Task: estimate the HSE06 on r2SCAN geometries result for a Ga atom (bonded to 4 O and 1 H; to 5 O without the defect; 2.11 Å from the defect) at an O vacancy holding one H (charge +1; as H on metal; the missing O was bonded to 2 Ga and 1 Zn; nearest metals Ga at 1.7 Å, Ga at 2.2 Å, Zn at 2.7 Å, Ga at 2.9 Å and Ga at 3.5 Å) in amorphous In-Ga-Zn oxide (In:Ga:Zn = 1:4:1) (remark: such values missed their lab check; a learned potential made the glass).
Answer: gallium-71 quadrupolar coupling C_Q -35.9 MHz

Q: What does BEEF-vdW on rev-vdW-DF2 geometries give for an ordered monolayer of the alcohol C10H5F17O (R-OH → RO* + ½ H2, R = 1H,1H,2H,2H-perfluorodecyl) on bare Rh(111) substrate (2.3 molecules/nm², 1 per cell) (remark: not checked against measurements)?
A: The monolayer formation energy per molecule from the uncoated substrate and the vapor (negative values favorable) is -0.67 eV and the bare-substrate work function is 5.36 eV.

Task: estimate the HSE06 on r2SCAN+rVV10 geometries result for Al,W-codoped polar orthorhombic Hf₀.₅Zr₀.₅O₂ (Pca2₁) with 12.5% Al and 6.25% W on the cation sites (zero external stress, random alloy modelled by one Hf₁₃Zr₁₃Al₄W₂O₆₄ SQS) (remark: not checked against measurements).
Answer: calculated band gap (counting any defect levels) 3.8 eV

Q: What does rev-vdW-DF2 on r2SCAN+rVV10 geometries give for the reaction Zn-O + HCl → Zn-Cl + H-O of one molecule with one Zn-O bond in InGaZnO₄ (amorphous) (mean from a sample of 3 typical bonds) (remark: the same calculation in r2SCAN+rVV10 missed its lab check on reaction energies; a learned potential made the glass; the search is unsure in glasses with a metal; many such bonds gave no path; at some sites the attacked bond doesn't fully break; at some sites it includes a lasting rearrangement of the glass)?
A: The ΔE_r with respect to the isolated gas molecule and the empty glass host (exothermic if < 0) is 0.96 eV.

Q: What does r2SCAN-D4/SMD//B3LYP-D4 with 12 explicit outer waters give for aqueous [WOF(OH)₂(H₂O)₂] + e⁻ = [WF(OH)₄(H₂O)]⁻ (remark: the method's mean absolute error on like measurements is 0.30 V)?
A: The E°_red (vs. SHE) is -1.41 V.

Q: What does HSE06 ΔSCF on r2SCAN geometries give for the carbon–zirconium complex (C_N–Zr_Al) in AlN (charge 0, atom: Zr with 1 C at 2.04 Å and 4 N at 2.07 to 2.92 Å, part of the defect) (remark: such values missed their lab check, which had only other elements)?
A: The Zr 3d binding energy minus that of zirconium substituting for aluminum in charge state +1 is -1.47 eV.

Task: estimate the DFT-HSE06 result for the nitrogen–vacancy complex (N_O–V_O) in cubic In₂O₃ (net spin moment: 1 μB for charge +2, 0 μB for charge +1, metastable defect configuration for charge +1) (remark: one charge is never the lowest (negative U); the host also self-traps holes; such energies were too low in their lab check).
Answer: vertical photoluminescence energy for hole capture at charge +1 0.26 eV and vertical hole photoionization energy of the defect in charge state +2 2.25 eV

Task: estimate the DD-RSH-CAM result for substitutional tin on the germanium site in ordered GeSe₀.₇₅S₀.₂₅ (P-1, no. 2) (ordered alloy, 2i site coordinated by 1 S and 2 Se, mean distance 2.53 Å).
Answer: sole stable charge state 0.00 e

Task: estimate the r2SCAN+rVV10 result for an N atom (bonded to 2 C and Ta, and to Ni of the surface) of intact adsorbed Ta(NtBu)(NEt2)3 on bare NiSi (010) substrate (Pnma axes, b < a, c) (areal coverage of 0.44 per square nanometer) (remark: the thin slab distorts; the surface is metastable, as it has a lower form).
Answer: minimum N–C bond length 1.48 angstrom, maximum bond distance r_max(N–C) 1.50 angstrom, internuclear distance of the nitrogen-tantalum bond 2.08 angstrom, interatomic distance of the N-Ni bond (adsorbate to substrate) 2.10 angstrom and height z (z = 0 at the top heavy atom of the adsorbate-free surface) 2.7 angstrom

Task: estimate the B3LYP-D4/C-PCM result for the fourth transition state in the aqueous cleavage of the Si-O bond of SiF3-OSiH3 (a cluster model of SiO2) by acetic acid (3 further explicit waters, etchant at 1 mol/L, associative path; at this point: Si-O breaks).
Answer: interatomic distance r(Si-O) for the bond to the departing group 2.811 angstrom and imaginary frequency (absolute value) 70 cm^-1

Q: What does r2SCAN on HSE06 geometries give for the silicon–silicon complex (Si_Al–Si_Al) in θ-Al₂O₃ (charge +1, spin 1/2, on the Al site with 4 O at a mean 1.77 Å and the Al site with 4 O at a mean 1.77 Å, about Cs symmetry, nucleus: O with 2 Si at 1.73 Å and 1 Al at 1.88 Å, 1.73 Å from the atom with the most spin) (remark: this charge is never the stable one; in a test radical the isotropic part was over 25% off the all-electron value)?
A: The ¹⁷O isotropic hyperfine coupling constant is -178 MHz and the A_dip(¹⁷O) (A∥ = A_iso + 2A_dip) is -19.0 MHz.

Q: What does transition-state theory on rev-vdW-DF2//r2SCAN+rVV10 give for the reaction NMe2* + H* → HNMe2 (ligand's removal by adsorbed hydrogen; following HNMe2 → NMe2* + H*) on adsorbate-free Ta(110) (1.23 nm² supercell) (remark: not checked against measurements; the products lie above the transition state)?
A: The common logarithm of the reaction rate constant over the barrier (s⁻¹) at T = 100 °C is -9.9, the common logarithm of the reaction rate constant over the barrier (s⁻¹) at T = 200 °C is -4.8, the common logarithm of the reaction rate constant over the barrier (s⁻¹) at T = 300 °C is -1.5 and the common logarithm of the reaction rate constant over the barrier (s⁻¹) at T = 400 °C is 0.8.

Task: estimate the DFT-HSE06 result for Sc on Hf's site next to a vacancy of O in HfZrO4 (Pc) (an ordered alloy, in its lowest form at each charge) (remark: its two charges lie on unlike sites or axes; not checked against measurements).
Answer: transition level ε(0/−) measured from the VBM 4.27 eV, d(E_T − E_V)/dp, 0/-1 level -5 meV/GPa and shift per unit pressure of the (0/-1) trap depth measured from the conduction band edge, E_C − E_T 16 meV/GPa

Q: What does r2SCAN on PBEsol geometries give for zirconium replacing tungsten at the 71-degree mixed (1/2)⟨111⟩ dislocation in W (Im-3m, no. 229) (slip vector 1/2⟨111⟩ on (110), line sense along ⟨111⟩, one defect per 8.2 Å of dislocation length) (remark: this method missed its lab check)?
A: The binding energy to the dislocation (positive = attractive) is 0.97 eV.

Task: estimate the r2SCAN+rVV10 result for the reaction Zr(NMe2)4 → Zr(NMe2)3* + NMe2* (dissociative adsorption) on bare TiN(100) (1.16 nm² cell) (remark: crowded by its periodic images; its electronic state is in doubt).
Answer: difference in zero-point energy between the transition state and the adsorbed state -0.03 eV and ΔZPE of the transition state relative to the separated reactants 0.01 eV

Task: estimate the DFT-PBEsol result for the Al impurity on the (111) surface of Ir (Fm-3m, no. 225) (hcp-site aluminum adatoms on the 12.5 Å wide terraces of non-reconstructed vicinal (332), spaced 8.1 Å apart parallel to the close-packed B step with triangular microfacets) (remark: converged only to about 0.04 eV).
Answer: work function change relative to the clean surface -0.52 eV

Q: What does r2SCAN+rVV10 give for the antipolar Pbca phase of HfO₂ with Lu substituted on 6.25% of the cation sites and 1.56% of the O sites vacant for charge compensation (coherent with the (111) plane of the polar phase at +2% biaxial strain, in its own most stable orientation, one SQS supercell (Hf₃₀Lu₂O₆₃)) (remark: not checked against measurements)?
A: The pseudocubic short-axis length is 5.053 angstrom, the median of the three pseudocubic lattice parameters is 5.113 angstrom and the long-axis lattice parameter of the pseudocubic cell is 5.265 angstrom.

Q: What does harmonic transition-state theory on RPBE//rev-vdW-DF2 give for the reaction Ru(Me-amd)2(CO)2* → Ru(Me-amd)(CO)2* + Me-amd* on Ru(10-11) (Me-amd: N,N'-dimethylacetamidinate) (remark: a lower path, on which other bonds change too, may exist)?
A: The log10 of the reactive sticking coefficient at 300 °C is -1.4.

Task: estimate the harmonic transition-state theory on rev-vdW-DF2 result for the reaction SiH3N(CH3)2* → N(CH3)2* + SiH3* on Si-terminated IrSi(011) (axes b < a < c) precovered with 3.8 N(CH3)2 per nm² (1.57 nm² cell) (remark: this method missed its lab check on clean surfaces' barriers; the layer rearranges into a higher form than its reference, and a lower one may exist; it may split as it lands; only an estimate, as no saddle converged; may be too fast, as any rise to the separated fragments isn't counted).
Answer: 200 °C forward rate constant, log10(k/s⁻¹) 10.1, 300 °C forward rate constant, log10(k/s⁻¹) 10.5 and 400 °C forward rate constant, log10(k/s⁻¹) 10.8

Q: What does harmonic transition-state theory on rev-vdW-DF2 give for cyclo[CH(SiI₃)CHCHCHCH](ads) → Cp(ads) + SiI₃(ads) on Si-terminated ZrSi₂(021), axes c < a < b (remark: this method missed its lab check on barriers)?
A: The 200 °C forward rate constant, log10(k/s⁻¹) is 3.6, the 300 °C forward rate constant, log10(k/s⁻¹) is 5.5, the 400 °C forward rate constant, log10(k/s⁻¹) is 6.8, the log10 of the reverse reaction rate per site in s⁻¹ at unit coverages and 300 °C is -1.7 and the log10 of the reactive sticking coefficient at 300 °C is -0.2.

Q: What does HSE06 (partly with r2SCAN force constants) + T-matrix and Boltzmann transport give for Sb on Zn's site in wurtzite ZnO (P63mc) (charge +2, 1 unpaired electron, no free-carrier scattering, averaged over directions) (remark: the same calculation in r2SCAN missed its lab check on dopants that give free carriers; the defect's scattering is probably a little low; leaves out scattering by the defect's spin or reorientation)?
A: The κ_L at 300 K with 1 × 10¹⁷ defects/cm³ is 53.8 W m-1 K-1, the k_L (300 K, defect conc. 1e18 cm⁻³) is 51.5 W m-1 K-1, the lattice thermal conductivity at 300 K for a defect concentration of 1 × 10¹⁹ cm⁻³ is 40.9 W m-1 K-1, the lattice thermal conductivity κ_L (300 K, 1e20 defects/cm³) is 20.1 W m-1 K-1 and the phonon heat conductivity for 1 × 10²¹ defects per cubic centimeter at 300 K is 5.63 W m-1 K-1.

Q: What does HSE06 on r2SCAN geometries give for an O atom (bonded to 3 In and 1 Zn; 2.52 Å from the defect) at an O vacancy (charge +2; the missing O was bonded to 2 In and 1 Zn; nearest metals In at 2.1 Å, Zn at 2.4 Å, In at 3.0 Å, Zn at 3.0 Å and In at 3.2 Å) in In-Zn-O in the amorphous phase (In:Zn at. ratio 2:1) (remark: such values missed their lab check; a learned potential made the glass; includes a lasting rearrangement of the glass)?
A: The ¹⁷O quadrupole coupling C_Q (eQV_zz/h) is 4.41 MHz.

Task: estimate the RPBE ΔSCF on r2SCAN+rVV10 geometries result for a C atom (bonded to 2 H, O and C) of intact adsorbed BuOH on adsorbate-free Co(0001) (areal coverage of 1.19 per square nanometer) (remark: not checked against measurements).
Answer: core-level C 1s binding-energy shift (relative to C bonded to 2 H, O and C in gaseous BuOH, after adding the adsorbate-free surface's work function) -0.79 eV

Q: What does BEEF-vdW on rev-vdW-DF2 geometries give for an ordered monolayer of the phosphonic acid C12H27O3P (R-PO(OH)2 → RPO3H* + ½ H2, R = dodecyl) on bare Ag(111) substrate (3.97 molecules/nm², 2 per cell) (remark: not checked against measurements)?
A: The monolayer formation energy per molecule from the uncoated substrate and the vapor (negative values favorable) is -1.53 eV.

Task: estimate the r2SCAN on HSE06 geometries result for the nitrogen–nitrogen complex (N_O–N_O) in rutile GeO₂ (charge -1, spin 1/2, about C1 symmetry, nucleus: Ge with 2 N at 1.83 to 1.91 Å and 4 O at 1.89 to 2.00 Å, 1.91 Å from the atom with the most spin).
Answer: ⁷³Ge quadrupolar coupling constant -32.5 MHz and atomic spin population (Voronoi partitioning) -0.011 electrons

Q: What does r2SCAN+rVV10//rev-vdW-DF2 give for the reaction SiCl2CH3* → CH3* + SiCl2* on Si/Ti-terminated Ti5Si3(0001) (remark: the same calculation in rev-vdW-DF2 missed its lab check; run without spin, with rev-vdW-DF2's change with spin added; the program warned about an electronic state)?
A: The energy barrier for the surface reaction from the adsorbed initial state is 1.92 eV.

Task: estimate the DFT-HSE06 result for Cl on O's site in amorphous Ga-Zn oxide (Ga:Zn = 1:5) (mean over sites, Fermi level at the conduction band minimum, against ½Cl2 and ½O2) (remark: a learned potential made the glass; not checked against measurements).
Answer: energy of formation for charge state +1 1.71 eV

Task: estimate the DFT-r2SCAN result for an In atom (bonded to 5 O at 2.09 to 2.32 Å) in amorphous In-Ga-Zn-O (In:Ga:Zn = 2:1:3) (defect-free, melt-quenched sample 3) (remark: such values missed their lab check, which had only other elements; a learned potential made the glass).
Answer: ¹¹⁵In NQCC (C_Q) -169 MHz and asymmetry parameter η of the electric field gradient tensor 0.13

Task: estimate the r2SCAN+rVV10 result for a slab model of the antipolar orthorhombic Pbca HfO₂ (001) surface (free-standing, 6 cation layers) (HF adsorbed on both surfaces at 2 per 52 Å² each, indexed to lattice parameters 10.0, 5.2 and 5.0 Å) (remark: not checked against measurements; the bare film is only metastable).
Answer: total-energy change on adsorption per HF added to the pristine slab (negative if stabilizing) -2.621 eV

Task: estimate the DFT-HSE06 result for Be on Ga's site next to Mg on Ga's site in β-Ga2O3 (C2/m) (in its lowest form at each charge) (remark: not checked against measurements).
Answer: relaxation volume in charge state 0 0.3 Å^3, rate of change of formation energy with (001) in-plane biaxial tensile strain at charge 0 -15 meV/% and formation energy change per unit tensile strain under [100] uniaxial stress, defect charge 0 14 meV/%

Task: estimate the PBEsol on r2SCAN geometries result for gold at an interstitial site in W₂C (P-31m, no. 162) (remark: not checked against measurements).
Answer: Au defect formation energy (reference: elemental bulk Au) 5.92 eV

Q: What does r2SCAN+rVV10 give for the reaction Si-O + NH3 → Si-NH2 + H-O of one molecule with one Si-O bond in Hf₂Si₂O₅N₂ (amorphous) (scission of a representative 1.6 Å Si–O bond, attacked Si attached to 2 O and 2 N, leaving-group O to 1 Si and 2 Hf at 94° and 154° relative to the scissile bond) (remark: a learned potential made the glass; other bonds change too)?
A: The ΔE_ZPE (free gas + empty glass → pre-reactive complex) is 0.19 eV and the ZPE correction to the reaction energy (from the gas-phase molecule and pristine glass) is 0.13 eV.